Computed values

Ir2Al9 (space group P21/c, #14), -1.2% [001] uniaxial strain / PET-OMat-S (machine-learned potential) / strain-induced change in total energy: 1.269 meV per atom / σ (uniaxial, tension positive): -2.100 GPa
CdHgSTe (space group P4/mmm) / GGA-PBE (remark: doubtful) / average Fermi velocity: 7.250 10⁵ m/s
Sc2InGaO6 (space group P-6m2) / GW (G₀W₀@PBEsol) / calculated bandgap energy: 3.9 eV
NiZnSn2 (space group P-3m1, #164), ε_biax = -2% in the (0001) plane / SevenNet-l3i5 (machine-learned potential) / volume: 19 Å³/atom
S2MoO9 (space group P-3m1, #164) / SCAN (remark: doubtful: it includes the strain energy of another functional's geometry) / formation energy from the elements: -0.8 eV atom⁻¹
CoNi3GeSi3 (space group Pm, #6), with the lattice vectors of CoPt3GeSi3 / GGA-PBEsol / density of states within about 0.2 eV of the Fermi energy: 0.390 states/eV per atom
Cs2FCl (space group R-3m) / GGA-PBE (remark: without LO-TO splitting) / maximum zone-center phonon frequency (no LO-TO splitting): 163 1/cm
Ba2SnPbO6 (space group P4/mmm, #123), ε_biax = -2% in the (100) plane / GGA-PBEsol / volume: 14 Å³/atom
ordered Mg3Sb1.5As0.5 (space group R-3m, #166) / GGA-PBEsol / calculated bandgap energy: 0.2 eV
B19 TiPd / GGA-PBE / formation energy from the elements: -0.5 eV atom⁻¹
MgCd3S2Se2 (space group Amm2) / revPBE / calculated minimum vertical band gap: 1.328 eV
B2NP (space group P-6m2), at 1 GPa / GLLB-SC / conduction-band effective mass: 0.10 m_e